r2SCAN ΔSCF on r2SCAN+rVV10 geometries run on clean m-HfO2(001), Cl atom (bonded to Cl, and to Hf of the surface) of intact adsorbed Cl2, adsorbed at a surface density of 0.95 × 10¹⁴ per cm² (remark: its lab check passed, but had no case like this; the surface is metastable, as it has a lower form; partly dissociated, with a bond stretched by over 18%; at best metastable, as a reacted form is lower; a bond of the surface opens) finished: core-level Cl 2p3/2 binding energy (from the vacuum level of the adsorbate-free surface, calibrated to one measured line) = 204.24 eV
HSE06 ΔSCF on r2SCAN+rVV10 geometries run on bare Si0.5Ge0.5(100), with buckled dimers (p(2×2)), Cl atom (in BCl2; bonded to B; one of 2 alike) of reacted BCl3 (split into BCl2 (on Ge) and Cl (on Si)), coverage 0.82 per nm² (remark: its lab check passed, but had no case like this; one random arrangement of the alloy; other products may be lower) finished: core-level Cl 2p3/2 binding energy (from the vacuum level of the adsorbate-free surface, calibrated to one measured line) = 205.02 eV
r2SCAN ΔSCF on r2SCAN+rVV10 geometries run on bare AlN(10-10), Cl atom (in Cl2HSi; bonded to Si, and to Al of the surface) of reacted SiHCl3 (split into Cl2HSi (on Al and N) and Cl (on Al)), coverage 1.08 per nm² (remark: its lab check passed, but had no case like this; other products may be lower) finished: core-level Cl 2p3/2 binding energy (from the vacuum level of the adsorbate-free surface, calibrated to one measured line) = 205.26 eV
r2SCAN ΔSCF on r2SCAN+rVV10 geometries run on adsorbate-free W(110), Cl atom (bonded to 3 W of the surface; one of 3 alike) of reacted InCl3 (split into In (on W) and 3 × Cl (on W)), adsorbed at a surface density of 0.88 × 10¹⁴ per cm² (remark: its lab check passed, but had no case like this; other products may be lower) finished: core-level Cl 2p3/2 binding energy (from the Fermi level, calibrated to one measured line) = 199.59 eV
HSE06 ΔSCF on r2SCAN+rVV10 geometries run on clean wurtzite ZnO(10-10), Cl atom (in ClF2; bonded to 2 F, and to O of the surface) of reacted ClF3 (split into ClF2 (on O and Zn) and F (on Zn)), adsorbed at a surface density of 0.75 × 10¹⁴ per cm² (remark: its lab check passed, but had no case like this; other products may be lower; less sure, as electrons probably drifted into a level that the hole pulls down; functionals disagree widely) finished: core-level Cl 2p3/2 binding energy (from the vacuum level of the adsorbate-free surface, calibrated to one measured line) = 209.40 eV
r2SCAN ΔSCF on r2SCAN+rVV10 geometries run on bare Cu(111), Cl atom (bonded to Al, and to Cu of the surface; Cl-Al 2.17 Å, Cl-surface Cu 2.56 Å; one of 2 alike) of intact adsorbed Al2Cl6, coverage 1.14 per nm² (remark: its lab check passed, but had no case like this; partly dissociated, with a bond stretched by over 18%; at best metastable, as a reacted form is lower) finished: core-level Cl 2p3/2 binding energy (from the Fermi level, calibrated to one measured line) = 199.24 eV
r2SCAN ΔSCF on r2SCAN+rVV10 geometries run on adsorbate-free Ti(0001), Cl atom (in Cl4Mo; bonded to Mo, and to 2 Ti of the surface) of the adsorbed product of the step MoCl5 → MoCl4* + Cl*, adsorbed at a surface density of 0.84 × 10¹⁴ per cm² (remark: its lab check passed, but had no case like this; the product may have lower forms) finished: core-level Cl 2p3/2 binding energy (from the Fermi level, calibrated to one measured line) = 199.73 eV
r2SCAN ΔSCF on r2SCAN+rVV10 geometries run on adsorbate-free Al(111), Cl atom (in Cl3Ti; bonded to Ti, and to Al of the surface; one of 2 alike) of the adsorbed product of the step TiCl4 → TiCl3* + Cl*, adsorbed at a surface density of 0.91 × 10¹⁴ per cm² (remark: its lab check passed, but had no case like this; the product may have lower forms) finished: core-level Cl 2p3/2 binding energy (from the Fermi level, calibrated to one measured line) = 198.95 eV